## gas-phase dissociation AlMe(OMe) → Al(OMe) + CH3
B2GP-PLYP-D3(BJ)//ωB97X-D3(BJ) results
remark: not checked against measurements
bond dissociation energy at 0 K: 1.35 eV

## [Hg(H2O)6]2+ (solvent: water), octahedral, singlet
ωB97M-V/SMD//B3LYP-D4 with no outer waters results
lowest Wiberg bond order from Hg to water: 0.12
highest Wiberg bond order from Hg to water: 0.13

## GaN (wurtzite), Ca content 16.7% and Ti content 16.7% of cation sites, (0001) film at -2% biaxial strain, one quasi-random Ga32Ca8Ti8N48 cell
HSE06 on r2SCAN+rVV10 geometries results
remark: this method missed its lab check
calculated band gap (counting any defect levels): 2.6 eV

## MgSiO3 (amorphous), reaction Si-O + NH3 → Si-NH2 + H-O of one molecule with one Si-O bond, at one 1.56 Å bond picked for a low transition state and for a low product, with the attacked Si bonded to 4 O, and the leaving O to 1 Si and 1 Mg at an angle of 135° to the bond, at the transition state
r2SCAN+rVV10 results
remark: a learned potential made the glass; other bonds change too; the attacked bond doesn't fully break; a higher saddle may lie on the way
Bader charge of the attacked Si: 3.22 e
Bader charge of the leaving O: -1.49 e
Bader charge of the molecule's N: -1.48 e
Bader charge of the transferred H: 0.64 e

## cubic ruthenium monoaluminide in Pm-3m, zinc impurity atoms dissolved, rich limits set by the pure elements or spontaneous vacancies, ignoring other compounds
PBEsol on r2SCAN geometries results
remark: the same calculation in r2SCAN missed its lab check; this route is in doubt
equilibrium activation energy of diffusion by Ru vacancies, from its most stable site (Ru-rich): 4.07 eV
equilibrium activation energy of diffusion by Al vacancies, from its most stable site (Ru-rich): 5.65 eV
equilibrium activation energy of diffusion by Ru vacancies, from its most stable site (Al-rich): 2.78 eV
equilibrium activation energy of diffusion by Al vacancies, from its most stable site (Al-rich): 9.38 eV

## orthorhombic Ca2MgPt2 in Immm
RPBE results
lattice constant a: 4.3733 Å
lattice constant b: 5.9409 Å
lattice constant c: 8.9389 Å

## H-covered Si(001)-2×1, with its top layer of Ge, reaction H* + H* → H2(g) (recombinative desorption) at the two atoms of one dimer (Ge-H and Ge-H), 2.36 nm² cell
r2SCAN+rVV10 results
H-H distance at the transition state (a bond that the reaction forms): 1.03 Å
Ge-H distance at the transition state (a bond that the reaction breaks, shorter of two): 1.74 Å
Ge-H distance at the transition state (a bond that the reaction breaks, longer of two): 1.99 Å
lower bound on the transition state's imaginary frequency: 1144 cm-1

## a-InGaZnO (In:Ga:Zn = 5:1:6), Zn atom (bonded to 3 O; to 4 O without the defect; 3.55 Å from the defect) at an O vacancy holding one H (charge +1; as H on metal; the missing O was bonded to 2 In and 2 Zn; nearest metals Zn at 2.0 Å, In at 2.2 Å, Zn at 2.2 Å, In at 2.3 Å and Ga at 3.7 Å)
LAK on r2SCAN geometries results
remark: such values missed their lab check; a learned potential made the glass
quadrupole coupling C_Q of ⁶⁷Zn: 51.6 MHz